Simulation summary

When AgIn27As27I (R3) is calculated with HSE06, the energy of formation is -0.33 eV per atom.
We ran r²SCAN on V<sub>Ca</sub><sup>0</sup> in Ca<sub>2</sub>MgRh<sub>2</sub> (Immm, orthorhombic) (Ca-rich growth conditions) and found that its defect formation energy is 3.24 eV.
When Zr<sub>5</sub>Sn<sub>3</sub>O (P6<sub>3</sub>/mcm, hexagonal) is calculated with r²SCAN, the energy of formation is -1.14 eV per atom.
When LiGe<sub>10</sub>MoTe<sub>8</sub>Se<sub>4</sub> (P3m1, trigonal) is calculated with r2SCAN+rVV10, the energy of formation is -0.15 eV per atom.
We ran r²SCAN on cesium hexafluorosilicate (Fm-3m, cubic) and found that its shear modulus is 7 GPa and its Young's modulus is 19 GPa.
We ran r²SCAN on NiBO3 (R-3) and found that its largest atomic moment is 1.53 μB, its magnetisation is 0.28 T and its lead of parallel spins over the best other order is 9 meV per magnetic atom.
When Na<sub>4</sub>Ga<sub>3</sub>Ge<sub>3</sub>O<sub>12</sub>(OH) (Cc, monoclinic) is calculated with HSE06, the calculated least direct gap is 4.89 eV and the calculated band gap with spin-orbit coupling is 4.88 eV.
We ran r2SCAN+rVV10 on YSiTe<sub>3</sub> (R-3, rhombohedral) and found that its volume is 33.1 Å³ per atom.